DFT results

triclinic lithium nickel cobalt oxide Li₃NiCoO₅ (space group P1̄, No. 2), element: Li by PBEsol, harmonic → 1D u_rms (Li, 298 K, PBEsol) 0.108 angstrom
LiNdPb6 (space group Fm-3m), element: Li by PBEsol, harmonic → 1D u_rms (Li, 298 K, PBEsol) 0.290 angstrom